Computed values

formula  space group  method  remark  result
LaPtAuSi2  P4/nmm  r2SCAN meta-GGA  -  colour CIELAB (L*) 73; colour CIELAB (a*) 0.00; colour CIELAB (b*) 1; colour CIELAB (C*) 1
TlAlOS  Pca21  r2SCAN+SOC  -  valence spin splitting 0.00 meV; conduction spin splitting 59 meV
AlNbO$_4$  No. 216  r2SCAN meta-GGA  -  distance to the next valence band 0.00 eV
SrMg$_2$ Laves phase  -  r2SCAN meta-GGA  metallic, and in good metals electrons carry most of the heat  electronic thermal conductivity by Wiedemann Franz at 300 K 32 W/(m K); bulk over shear modulus 1.54; longitudinal sound speed 4.60 km/s; transverse sound speed 2.71 km/s; mean sound speed 3.00 km/s; Debye temperature 283 K; minimum lattice thermal conductivity 0.56 W/(m K)
V5Te4  C2/m  r2SCAN meta-GGA  -  elastic constant (C46) 3.3 GPa
Ca2AgIn  Pmma  r2SCAN meta-GGA  -  reflectance (450 nm) 51 %; reflectance (550 nm) 52 %; reflectance (633 nm) 61 %; reflectance (650 nm) 63 %
CuNpO$_2$(TeO$_3$)$_2$  No. 2  r2SCAN+U+rVV10  -  field gradient Vzz (Cu) -11.2 ×10²¹ V/m²; field gradient's asymmetry (Cu) 0.19; quadrupole coupling size (Cu) 59.4 MHz; highest NQR line (Cu) 29.9 MHz; field gradient Vzz (Te) -47.4 ×10²¹ V/m²; field gradient's asymmetry (Te) 0.22
La$_6$Ge$_2$TeSe$_3$  No. 12  r2SCAN+rVV10  -  elastic constant (C11) 147 GPa; elastic constant (C12) 22.5 GPa; elastic constant (C13) 26.0 GPa; elastic constant (C22) 115 GPa; elastic constant (C23) 62.3 GPa; elastic constant (C33) 107 GPa